amorphous Nb2O5 network, reaction Nb-O + H2 → Nb-H + H-O of one molecule with one Nb-O bond, at one 3.99 Å bond picked for a low transition state, with the attacked Nb bonded to 6 O, and the leaving O to 2 Nb at angles of 55° and 167° to the bond, with the molecule beside it, before it reacts
functional: r2SCAN+rVV10
remark: a learned potential made the glass; other bonds change too
QTAIM charge of the attacked Nb center: 2.81 e
Bader effective charge of the departing O atom: -1.05 e
atoms-in-molecules (AIM) net charge of the molecule's attacking hydrogen: 0.02 e
Bader charge on the transferred H atom: 0.01 e